DFT-LDA run on Sc-doped m-HfO2 (P21/c), 6.25 cat% Sc, with 1.56% compensating O vacancies, relaxed lattice parameters and positions (zero stress), one Hf30Sc2O63 SQS, no configurational averaging (remark: not checked against measurements) finished: energy above the polar orthorhombic phase (Pca2_1) = -49.7 meV per formula unit